We ran r²SCAN+rVV10 on the band of the bend of CH bonded to two C and Hf (mixed with the C-C stretch of CH bonded to two C and Hf; the 3rd highest in wavenumber of 6 such; 2 modes per cell) at the reacting site after the step O-Hf(C5H5)(NMe2)2* → O-HfH(C5H5)(NMe2)* + MeN=CH2 (earlier: HfCp(NMe2)3 binds at O-H and loses NMe2 as HNMe2) on hydroxylated (101) face of α-cristobalite SiO₂ with 4.9 OH nm⁻² present as single silanols (1.6 nm² supercell) (remark: the product may have lower forms) and found that its participation of the named motion in the band is 75 %.